Computed values

cubic CaScHg₂ (Fm3̄m) was studied in r²SCAN, where its G-modulus equals 29 GPa and its modulus of elasticity equals 76 GPa.